Simulation summary

Formula	Space group	Functional	Bulk modulus [GPa]
Sc3Pd2Ru	P4/mmm	DFT (PBEsol)	134
SrLiBi	P-6m2	PET-OMat-S (machine-learned potential)	27
HfCrAg	P4/nmm	DFT (PBEsol)	146
Ti2GaP	Cmcm	PET-OMat-S (machine-learned potential)	120